{"formula": "ZrRuNiIn", "sg": "F-43m", "xc": "PBEsol", "density of states within about 0.4 eV of the Fermi level [states/eV per atom]": 0.664}
{"formula": "PdAgO2(100) surface", "sg": "C2/m, no. 12", "case": "t_film = 5.7 Å", "xc": "MACE-MPA-0 (machine-learned potential)", "surface energy [J/m2]": 0.83}
{"formula": "rhombohedral UCaO4", "case": "neutral Ca monovacancy, 24-atom simulation cell", "xc": "HSE06", "theoretical widest gap near the Fermi level [eV]": 2.822, "theoretical gap between filled and empty levels [eV]": 0.030, "net spin moment of the cell [μB]": 2, "largest spin moment on one atom [μB]": 0.276}
{"formula": "NbGaF6", "case": "film, in (001) orientation,, ca. 13 Å thick, in the ordered crystal's own setting", "xc": "r2SCAN", "electron affinity [eV]": 4.45}
{"formula": "TiNbCAs", "sg": "P-3m1, no. 164", "xc": "r2SCAN+D3(BJ)-ATM", "formation energy [eV/atom]": -0.96}
{"formula": "VCrFe2", "sg": "F-43m", "case": "(110) surface, 8.0 Å film", "xc": "r2SCAN", "remark": "doubtful", "net magnetic moment [μB/atom]": 1.05}
{"formula": "InSnI3", "sg": "R-3", "xc": "MACE-MPA-0 (machine-learned potential)", "formation energy [eV/atom]": -0.65}
{"formula": "BaPdPb3", "sg": "Fmm2, no. 42", "xc": "PBEsol", "theoretical band gap [eV]": 0.00}